Simulation summary

With r2SCAN with HSE06 band edges, we obtain for the ZrOs/GaN (0001̄) interface (remark: this method failed its lab check) an n-type barrier height of 1.03 eV and a p-type barrier height of 2.12 eV.

With r2SCAN with HSE06 band edges, we obtain for RhSn2 on AlN(0001) (remark: this method failed its lab check) an n-type barrier height of 2.39 eV and a p-type barrier height of 3.22 eV.

Calculations on Pnma SrGd2O4(001) on P4/ncc Sr3SiO5(110) with r2SCAN+rVV10 with HSE06 band edges (remark: 4f levels left out) yield a hole barrier from SrGd₂O₄ into Sr₃SiO₅ of -0.47 eV and an electron barrier from Sr₃SiO₅ into SrGd₂O₄ of -0.99 eV.

Calculations on amorphous Nb0.6Ba0.4O1.38N0.35 on InGaSb2 with r2SCAN with hybrid band edges (remark: a learned potential made the glass; this method failed its lab check) yield an electron barrier from InGaSb₂ into Nb₀.₆Ba₀.₄O₁.₃₈N₀.₃₅ of 1.633 eV and a hole barrier from InGaSb₂ into Nb₀.₆Ba₀.₄O₁.₃₈N₀.₃₅ of 2.907 eV.